Computed values

formula	space group	case	method	remark	result
amorphous InGaZnO4 with 6.9 OH/nm²	-	reaction O-Hf(NMe2)3* + H2O → O-Hf(NMe2)2(OH)* + HNMe2 (co-reactant's ligand exchange; following O-H* + Hf(NMe2)4 → O-Hf(NMe2)3* + HNMe2; the grafted Hf is bonded to one O and one OH of the surface), surface cell area 1.16 nm²	r2SCAN+rVV10	one patch of a glass that a learned potential made; other bonds change too; the saddle covers only a later part of the step	zero-point correction to the activation barrier (from the start of the path) -0.04 eV; zero-point correction to the transition-state energy (relative to the separated reactants) 0.16 eV
clean (-111)-oriented slab of monoclinic HfO2	-	ligand transfer O* + NbCl5 → O-NbCl4* + Cl*, which hands Cl to a top Hf atom (originally bonded to 6 O), surface unit cell of 1.31 nm²	r2SCAN+rVV10	not checked against measurements; a higher saddle may lie on the way	activation barrier (from the adsorbed state) 0.39 eV; transition-state energy (relative to the separated reactants) -3.03 eV; reverse barrier 0.65 eV
α-cristobalite SiO2(101) with 4.9 single silanols per nm²	-	C atom (in C3H9Al; bonded to 3 H and Al; C-Al 2.03 Å) of the adsorbed product of the step O-SiMe3* + Al2Me6 → O-Al2Me5* + SiMe4 (earlier: SiMe3(NMe2) binds at O-H and loses NMe2 as HNMe2), coverage 0.61 per nm²	HSE06 ΔSCF on r2SCAN+rVV10 geometries	not checked against measurements; the product may have lower forms	core-level C 1s binding-energy shift (relative to C bonded to 3 H and Al in gaseous Al2Me6) 0.46 eV
isolated Zr⁰–Hg⁰ atom pair	-	sign convention: + for a positive Hg end, state: lowest found	scalar-relativistic r2SCAN	-	dipole moment (2.4 Å apart) -0.80 D; dipole moment (2.6 Å apart) -0.64 D; dipole moment (2.8 Å apart) -0.57 D
amorphous In-Zn oxide (In:Zn = 1:3)	-	In atom (bonded to 6 O at 2.14 to 2.40 Å), defect-free, quenched sample 2	HSE06 on r2SCAN geometries	such values missed their lab check, which had only other elements; a learned potential made the glass	quadrupole coupling C_Q of ¹¹⁵In 141 MHz
MoO2F2 + SiH2Cl2 → MoO(SiH2ClO)ClF2 (addition, gas phase)	-	-	CCSD(T)//ωB97X-D3(BJ)	not checked against measurements	reaction enthalpy at 298 K -39.3 kJ/mol
gas-phase electron–InH2I collision process yielding the InHI⁺ fragment ion, a neutral H atom and 2 free electrons	-	-	CCSD(T)//ωB97X-D3(BJ)	not checked against measurements	thermochemical threshold energy at 0 K 9.93 eV
CCC(C)O* → CCO* + C2* on Mo(321)	-	-	harmonic transition-state theory on rev-vdW-DF2	this method missed its lab check on barriers	log10 of the forward rate constant in s⁻¹ (200 °C) 10.9; log10 of the forward rate constant in s⁻¹ (300 °C) 11.3; log10 of the forward rate constant in s⁻¹ (400 °C) 11.6; log10 of the backward rate constant in s⁻¹ (300 °C, per site at unit coverages) 6.2
SiC (4H polytype, (0001) surface, each top Si singly F-terminated)	-	etch step (*C)3SiF + HF(g) → (*C)2SiF2 + *CH (HF breaking the Si-C back bond), 0.98 nm² supercell	r2SCAN+rVV10	on the hexagonally stacked one of this polytype's two terraces	length of the new Si-F bond in the product 1.58 Å; length of the new C-H bond in the product 1.08 Å
bare Ru(0001) slab	-	reaction [C5HF6O2]* + RuO4 → [C5HF6O2]O2RuO2* at a full inhibitor layer of hexafluoroacetylacetone (enol) (bound by Hhfac → C5HO2F6* + ½ H2; 2.5 per nm²), A = 1.57 nm², P = 10 Pa	transition-state theory on r2SCAN+rVV10	not checked against measurements; the product can fall back, so it assumes a further step that takes 1 s; with estimated vibrations	log10 of the net rate per site in s⁻¹, ignoring competing reactions (150 °C) -6.6; log10 of the net rate per site in s⁻¹, ignoring competing reactions (250 °C) -7.7; log10 of the net rate per site in s⁻¹, ignoring competing reactions (350 °C) -8.6
the gas-phase dissociation SiH3OO⁻ (rearranged) → O2⁻ + SiH3	-	parent molecule: silylperoxyl radical	ωB97M-V//ωB97X-D3(BJ)	not checked against measurements	dissociation energy at 0 K 4.34 eV
Si(110), with one H on each top Si atom	-	reaction Si-H* + SiMe3(NMe2) → Si-NMe2* + SiHMe3 (SiMe3(NMe2) = (dimethylamino)trimethylsilane), 1.25 nm² cell	ωB97M-V//r2SCAN+rVV10	not checked against measurements	reaction energy (from the separated reactants to the adsorbed products) -0.17 eV; reaction energy (from the separated reactants to the separated products) 0.21 eV; desorption energy of the gaseous product 0.38 eV
As-substituted Si3Ge (P-4m2, 1.56% of Ge atoms replaced, dopant density 1.9×10²⁰ cm⁻³)	-	ordered-alloy model without spin-orbit coupling, periodic arrangement of neutral dopant atoms, undoped bulk r2SCAN cell dimensions	TASK on r2SCAN geometries	the same calculation in HSE06 missed its lab check; the sampled k-points may miss some valleys	Fermi level above the valence band edge 0.986 eV; optical effective mass of the electrons 0.448 m_e; unscreened plasma energy 0.761 eV
CH on the mixed silicon/titanium-terminated Ti5Si3 (0001) surface	-	-	optB88-vdW//rev-vdW-DF2	the same calculation in rev-vdW-DF2 missed its lab check; the program warned about an electronic state	formation energy (against CH4(g) and H2(g)) 0.31 eV
non-crystalline Ga-Zn oxide of metal composition Ga:Zn = 1:5	-	Ga atom (neighbours O at 1.77, 1.78 and 1.79 Å; nearest metal Zn at 3.07 Å; 2.04 Å from the defect) at an O vacancy (charge +2; the missing O was bonded to 1 Ga and 2 Zn; nearest metals Zn at 2.0 Å, Ga at 2.0 Å, Zn at 2.5 Å, Zn at 3.2 Å and Ga at 3.2 Å)	HSE06 ΔSCF on r2SCAN geometries	not checked against measurements; a learned potential made the glass; without the cell's charged background, about 0.2 eV higher per unit of positive charge	core-level Ga 2p binding-energy shift (relative to its element's mean in the defect-free film) 1.39 eV
gaseous SnH3(NH2)⁺	-	doublet, cation of: amidotrihydridotin	ωB97X-D3(BJ)	-	zero-point energy 1.208 eV; lowest harmonic wavenumber 50 cm-1; highest harmonic wavenumber 3549 cm-1
surface reaction H2O(ads) + Cl(ads) → HCl(ads) + OH(ads) on Si-terminated hexagonal MoSi2(10-11)	-	-	RPBE//rev-vdW-DF2	-	activation barrier from the separately adsorbed reactants 0.51 eV
F/a-Al2O3 at 7.2 F atoms nm⁻²	-	N atom (bonded to 2 C, and to Al of the surface) of intact adsorbed pyridine, adsorbed at a surface density of 0.90 × 10¹⁴ per cm²	HSE06 ΔSCF on r2SCAN+rVV10 geometries	its lab check passed, but had no case like this; one small patch, and a learned potential made the glass; the surface is metastable, as it has a lower form	core-level N 1s binding energy (from the vacuum level of the adsorbate-free surface, calibrated to one measured line) 406.82 eV
amorphous ZrSiO4	-	reaction Si-O + H2O → Si-OH + H-O of one molecule with one Si-O bond, at one 1.64 Å bond picked for a low transition state, with the attacked Si bonded to 4 O, and the leaving O to 1 Si and 2 Zr at angles of 100° and 137° to the bond	r2SCAN+rVV10	a learned potential made the glass	computed gap of the cell at Γ (before the molecule comes) 4.21 eV; computed gap of the cell at Γ (with the molecule beside it, before it reacts) 4.18 eV
aqueous cleavage of the Si-Si bond of SiH-Si at a corner of a ten-atom cage cut from silicon and capped with H, as on a (111) face (a cluster model of silicon) by water	-	+3 explicit H2O, pure H2O, associative	r2SCAN-D4/SMD//B3LYP-D4	this method missed its lab check	Gibbs energy of the reactant complex relative to the separated reactants (25 °C) 21.4 kJ/mol; Gibbs energy of the first intermediate relative to the separated reactants (adduct, 25 °C) 106.6 kJ/mol; Gibbs energy of the second transition state relative to the separated reactants (Si-Si breaks, 25 °C) 127.1 kJ/mol; Gibbs energy of the second intermediate relative to the separated reactants (with the bond broken and a new group on the center, 25 °C) 123.1 kJ/mol; Gibbs energy of the product complex relative to the separated reactants (25 °C) -14.3 kJ/mol
HF2⁻-mediated Ge–O bond scission in the GeO2 model cluster Ge(OH)2F-OGe(OH)3 in water	-	3 added explicit waters, c(etchant) = 1 mol/L, along the associative path	PBE0-D3(BJ)/SMD//B3LYP-D4	this method missed its lab check	Gibbs energy of the reactant complex relative to the separated reactants (25 °C) 1.7 kJ/mol; Gibbs energy of the first transition state relative to the separated reactants (Ge-F forms and H transfer, 25 °C) 11.4 kJ/mol; Gibbs energy of the first intermediate relative to the separated reactants (adduct, 25 °C) -21.7 kJ/mol; Gibbs energy of the second transition state relative to the separated reactants (Ge-F forms and H transfer, 25 °C) 17.4 kJ/mol; Gibbs energy of the second intermediate relative to the separated reactants (adduct, 25 °C) -1.6 kJ/mol; Gibbs energy of the third intermediate relative to the separated reactants (adduct, 25 °C) -2.9 kJ/mol
amorphous form of In2O3	-	In atom (bonded to 4 O; to 5 O without the defect; 2.36 Å from the defect) at an O vacancy holding one H (charge +1; as H on metal; the missing O was bonded to 4 In; nearest metals In at 2.2 Å, In at 2.2 Å, In at 2.4 Å, In at 2.6 Å and In at 3.6 Å)	r²SCAN	such values missed their lab check, which had only other elements; a learned potential made the glass; includes a lasting rearrangement of the glass; the sign means little, as η is near 1	quadrupole coupling C_Q of ¹¹⁵In 229 MHz; field-gradient asymmetry η 0.93
amorphous Ta2O5 with 4.7 OH per nm²	-	reaction Ru(dmbd)(CO)3 → Ru(dmbd)(CO)2* + CO (Ru(dmbd)(CO)3 = tricarbonyl(2,3-dimethylbutadiene)ruthenium), 1.27 nm² cell, gas at 10 Pa	transition-state theory on HSE06-D3(BJ)//r2SCAN+rVV10	not checked against measurements; one patch of a glass that a learned potential made; other bonds change too; the slab has a lower form	Arrhenius activation energy of desorption of the gaseous product (250 °C) 0.20 eV; log10 of the rate constant of desorption of the gaseous product in s⁻¹ (250 °C) 12.2
substrate-free Hf0.5Zr0.5O2 film with a thickness of 12 cation layers, cut parallel to the (001) plane of the polar Pca21 crystal	-	polarization along the c axis, alternating Hf/Zr layers, OH⁻ added to the positive side and H⁺ to the negative side, 1 of each per 26 Å² surface cell	r2SCAN+rVV10	not checked against measurements	change from the bulk in the spacing between cation layers 7 and 8 (counted from the polarization's positive face) -0.1 %; change from the bulk in the spacing between cation layers 8 and 9 (counted from the polarization's positive face) -0.1 %; change from the bulk in the spacing between cation layers 9 and 10 (counted from the polarization's positive face) -0.2 %; change from the bulk in the spacing between cation layers 10 and 11 (counted from the polarization's positive face) 0.4 %; change from the bulk in the spacing between cation layers 11 and 12 (counted from the polarization's positive face) -1.2 %
SiO2 on Si0.75Ge0.25(001) pseudomorphic to Si	-	Si dangling bond (backed by two Si and one Ge, a centre of the Pb family) near the interface, 0.9 Å into the Si0.75Ge0.25 from interface 1, total charge 0, reaction: Si• + HF → Si-F + H	r2SCAN + harmonic transition-state theory	one path at one site in one model; the released atom ends up bonded, not free; only H's modes are counted, with one too many at the saddle; no tunnelling; not checked against measurements	kinetic isotope effect on the forward rate, hydrogen over deuterium (at 125 °C) 3.8; kinetic isotope effect on the forward rate, hydrogen over deuterium (at 400 °C) 2.0
vacuum-separated ZrO2 (001) slab containing 6 cation planes and constructed from the nonpolar orthorhombic structure (space group Pbcn)	-	top and bottom surfaces each with 2 H2O added per 28 Å², Miller indices of the 5.0 × 5.6 × 5.2 Å cell	r2SCAN+rVV10	not checked against measurements	energy of the crystal that it was cut from relative to the bulk monoclinic (P21/c) phase 142.5 meV per cation
CH3(ads) on clean Ir(111)	-	molecularly adsorbed at 0.98 per nm²	rev-vdW-DF2	-	shortest bond from adsorbate C to surface Ir 2.12 Å
monoclinic P21/c HfO2 doped with 6.25% Sn on the cation sites	-	σ = 0, single SQS configuration, Hf30Sn2O64	r²SCAN	not checked against measurements	energy relative to the polar Pca21 phase -57.2 meV per formula unit
Zr4NiP	P4/mcc	at the r2SCAN equilibrium geometry	LAK	-	product ρλ of resistivity and mean free path (constant mean free path, along a) 20.9 ×10⁻¹⁶ Ω m²; product ρλ of resistivity and mean free path (constant mean free path, along c) 15.9 ×10⁻¹⁶ Ω m²; product ρλ of resistivity and mean free path (constant mean free path, from the conductivity's mean over directions) 18.9 ×10⁻¹⁶ Ω m²
N_O defect in a-In-Ga-Zn-O with a cation ratio of In:Ga:Zn = 3:1:1	-	O site originally coordinated by Ga (1.83 Å) and two In (2.07, 2.20 Å), EF at the CBM, referenced to ½N2 and ½O2	DD-PBE0	a learned potential made the glass; not checked against measurements, and a related check on crystals missed; a single hole may be bound too weakly; one site in one model	formation energy (charge 0) 4.47 eV
CH2CHCH2* ⟶ CH2CHCH* + H* at the Si-terminated (011) facet of PtSi (lattice constants b < a < c)	-	-	r2SCAN+rVV10//rev-vdW-DF2	not checked against measurements	reaction energy (each species adsorbed separately) -0.49 eV
amorphous form of Ga2O3	-	Ga atom (bonded to 5 O at 1.84 to 2.02 Å), defect-free, melt-quenched sample 1	r²SCAN	such values missed their lab check; a learned potential made the glass	quadrupole coupling C_Q of ⁷¹Ga -20.3 MHz; field-gradient asymmetry η 0.61